Computed values

Nd(HCO2)(SO4)·H2O (P41, #76) by r2SCAN (remark: 4f moments left out) -> magnetic moment 0.00 μB per atom
Mg-Ag-Sn compound MgAg3Sn (Cmcm, #63) by r2SCAN -> phonon-limited resistivity at 300 K along the most conductive direction (r2SCAN) 11.77 uOhm cm, r2SCAN electrical resistivity anisotropy ratio (max/min) 1.10, phonon-limited resistivity at 77 K from the Ziman formula (r2SCAN) 2.63 uOhm cm, temperature coefficient of resistivity (TCR) due to electron-phonon scattering at 300 K, calculated with r2SCAN 0.344 % per K, Drude relaxation time at 300 K (r2SCAN) 11.0 fs, plasma energy ħω_p (r2SCAN) 6.03 eV
manganese iron boride MnFeB2 (Amm2, #38) by r2SCAN -> formation energy from the elements -0.39 eV/atom
antimony triselenide (Pnma, #62) by phonons at Γ and the response to a field (r2SCAN+rVV10) -> εs (AMSET input) 72.2, effective POP energy 18 meV
aluminum titanium oxide Al4TiO8 (C2/m, #12) by r2SCAN, from the elastic constants -> polycrystalline P-wave velocity VP 9.55 km/s, shear-wave speed in the polycrystal 5.40 km/s, Debye temperature θD calculated from elastic constants 816 K
As3Ga5Se3 (Pmm2, #25), (010) face by r2SCAN -> E_surf 0.63 J m-2
barium lead oxide Ba2Pb3O8 (C2/m, #12) by HSE06 -> calculated direct band gap 2.71 eV
calcium gallium oxide Ca3Ga4O9 (Cmm2, #35) by r2SCAN+rVV10 -> compression modulus 107 GPa
Cr3Si-type PtTi3 by r2SCAN+rVV10 (remark: the magnetic order is undecided) -> maximum atomic magnetic moment μ_max 0.41 μB, magnetisation μ0M 0.09 T, magnitude of the spin polarization at the Fermi level 3 %, energetic preference for ferromagnetism over the lowest-lying alternative ordering -9 meV per magnetic atom
CdIn4SSb4 (I-4, #82), (211) face by r2SCAN+rVV10 -> E_surf 0.59 J m-2
scandium gallium telluride Sc2GaTe (Cmcm, #63) by r2SCAN (remark: without scattering by electrons; metallic, and in good metals electrons carry most of the heat; the lattice part leaves out scattering by electrons, so may be too high) -> aa component of the lattice thermal conductivity tensor at 300 K (BTE with r2SCAN force constants) 9.42 W/m-K, κ_lat,b (300 K, BTE, r2SCAN) 3.02 W/m-K, c-axis phonon thermal conductivity κph at T = 300 K (Boltzmann transport equation, r²SCAN meta-GGA) 9.81 W/m-K, isotope-pure κph at T = 300 K, averaged over directions (BTE, r2SCAN) 7.58 W/m-K, lattice thermal conductivity along the most conductive direction at 300 K (BTE, r2SCAN) 9.81 W/m-K
rubidium mercury tin telluride Rb2HgSnTe4 (I-42m, #121) by r2SCAN+rVV10 -> compression modulus 20 GPa
Zn3BeTe4 (I-42m) by r2SCAN+rVV10 -> formation energy from the elements -0.51 eV/atom
magnesium mercury telluride MgHgTe2 (I-42d, #122), temperature: 300 by r2SCAN -> c-axis phonon thermal conductivity κph at T = 300 K (Boltzmann transport equation, r²SCAN meta-GGA) 0.82 W/m-K
silver magnesium gallium selenide AgMg2GaSe4 (I-42m, #121), (101) face by r2SCAN -> E_surf 0.52 J m-2
MgZnS2 (Pna21) by r2SCAN+rVV10 -> theoretical density 3.05 g/cm³, E_hull (compound itself excluded from the hull) 38 meV/atom, cohesive energy of the solid 3.71 eV/atom